Computed values

With PW6B95-D3(BJ)//ωB97X-D3(BJ), we obtain for the product complex of the gas-phase protolysis Rh(acac)3 + HI → Rh(acac)2I + Hacac (singlet; Hacac: acetylacetone (enol), acac: acetylacetonate) (remark: not checked against measurements) a H_rel (298 K, separated reactants as zero) of -60.8 kJ mol⁻¹.
Calculations on an intermediate of the gas-phase silylation Pt(CH3)2(CO)2 + SiH4 → Pt(SiH3)(CH3)(CO)2 + CH4 (singlet, whose only reacting bonds are the old Pt-C and the new Pt-Si) with PBE0-D3(BJ)//ωB97X-D3(BJ) (remark: not checked against measurements) yield a H_rel (298 K, separated reactants as zero) of 26.9 kJ mol⁻¹.
With PW6B95-D3(BJ)//ωB97X-D3(BJ), we obtain for the product complex of the gas-phase protolysis Ru(EtCp)(dmpd) + CH3OH → Ru(CH3O)(EtCp) + Hdmpd (singlet; Hdmpd: 2,4-dimethyl-1,3-pentadiene, dmpd: 2,4-dimethylpentadienyl) (remark: not checked against measurements) a H_rel (298 K, separated reactants as zero) of 40.9 kJ mol⁻¹.
Calculations on the complex formed by TaBr5 and SiH3N(CH3)2 in the gas phase before they exchange ligands to produce Ta(N(CH3)2)Br4 and SiH3Br (total electron spin 0) with r2SCAN-D4//ωB97X-D3(BJ) (remark: not checked against measurements) yield a H_rel (298 K, separated reactants as zero) of -58.1 kJ mol⁻¹.
Calculations on an intermediate of the gas-phase ligand exchange TaCl5 + Al(N(CH3)2)3 → Ta(N(CH3)2)Cl4 + Al(N(CH3)2)2Cl (singlet, with both the old and the new bonds) with r2SCAN-D4//ωB97X-D3(BJ) (remark: not checked against measurements) yield a H_rel (298 K, separated reactants as zero) of -136.9 kJ mol⁻¹.
With r2SCAN-D4//ωB97X-D3(BJ), we obtain for the reactant-side complex on the gas-phase abstraction pathway from Al(CH3)2Cl + H to Al(CH3)2 + HCl (spin doublet) (remark: not checked against measurements) a H_rel (298 K, separated reactants as zero) of -50.8 kJ mol⁻¹.
With PBE0-D3(BJ)//ωB97X-D3(BJ), we obtain for the Si(OCH3)3(CH2CH2CH3)···SiH3NHSiH3 precursor complex for gas-phase conversion to Si(OCH3)2(N(SiH3)2)(CH2CH2CH3) and CH3OH (singlet; second reactant: a molecular model of an imide bridge; surface modeled: silicon nitride) (remark: not checked against measurements) a H_rel (298 K, separated reactants as zero) of -31.3 kJ mol⁻¹.
Calculations on the reactant complex of the gas-phase reaction HfCp2Cl2 + SiH3NHSiH3 → Hf(N(SiH3)2)CpCl2 + CpH (singlet; second reactant: a molecular model of an imide bridge; surface modeled: silicon nitride) with ωB97M-V//ωB97X-D3(BJ) (remark: not checked against measurements) yield a H_rel (298 K, separated reactants as zero) of -30.2 kJ mol⁻¹.